An O atom (bonded to 1 In, 1 Ga and 1 Zn; 3.59 Å from the defect) at interstitial H (charge +1; as a hydroxyl; nearest metals Ga at 2.3 Å, Zn at 2.5 Å, Zn at 2.6 Å, Ga at 2.6 Å and Zn at 2.8 Å) in amorphous InGaZnO4 (cooled at 270 K/ps) was studied in HSE06 on r²SCAN geometries (remark: such values missed their lab check; a learned potential made the glass; includes a lasting rearrangement of the glass), where its ¹⁷O C_Q equals 5.20 MHz.